{"compound": "MoSSe", "space_group": "R3m", "system": "sheet, 4 layers", "method": "rVV10", "hole mass (harmonic mean over directions) [m_e]": 0.754}
{"compound": "As2Ba4BiSbZn2", "space_group": "Pm, monoclinic", "method": "DFT (LDA)", "remark": "doubtful: it includes the strain energy of another functional's geometry", "formation energy [eV per atom]": -0.87}
{"compound": "TiMoCu", "space_group": "P4/nmm", "method": "MACE-MPA-0 (machine-learned potential)", "bulk modulus [GPa]": 171}
{"compound": "CrPd4(001)", "space_group": "I4/m, tetragonal", "system": "slab thickness = 5.8 Å", "method": "HSEsol", "remark": "not the ground state", "calculated band gap [eV]": 0.00}
{"compound": "PPd4Si", "space_group": "Fddd, orthorhombic", "method": "LAK", "density of states within about 0.4 eV of the Fermi level [states/eV per atom]": 0.523}
{"compound": "Ti2IrGe2", "space_group": "C2/m", "method": "DFT (PBEsol)", "density of states within about 0.2 eV of the Fermi level [states/eV per atom]": 0.650}
{"compound": "Sr2PtSn6", "space_group": "P-3m1", "system": "(0001) surface, 12.0 Å film", "method": "DFT (r2SCAN)", "mean distance to the nearest neighbour [Å]": 2.891, "distance between the film's outermost nuclei [Å]": 9.470, "shortest distance between two atoms [Å]": 2.678}
{"compound": "AsSe3Y4", "space_group": "Cmmm, orthorhombic", "system": "I_Se defect (site 1 of 2), 1 of 12 replaced", "method": "DFT (PBEsol)", "density of states within about 0.4 eV of the Fermi level [states/eV per atom]": 0.425}